{"compound": "isolated neutral Cd–I diatomic system", "system": "lowest electronic state found, head-on collision, by centre-of-mass energy", "method": "scalar-relativistic MP2", "remark": "not checked against measurements", "r_min at 1 eV [Å]": 2.115, "r_min at 3 eV [Å]": 1.991, "r_min at 10 eV [Å]": 1.774, "r_min at 30 eV [Å]": 1.525, "r_min at 100 eV [Å]": 1.241}
{"compound": "isolated neutral Ar–Pb diatomic system", "system": "lowest electronic state found, head-on collision, by centre-of-mass energy", "method": "scalar-relativistic MP2", "remark": "not checked against measurements; lacks spin-orbit coupling, which matters here", "r_min at 1 eV [Å]": 2.377, "r_min at 3 eV [Å]": 2.108, "r_min at 10 eV [Å]": 1.786, "r_min at 30 eV [Å]": 1.484, "r_min at 100 eV [Å]": 1.156}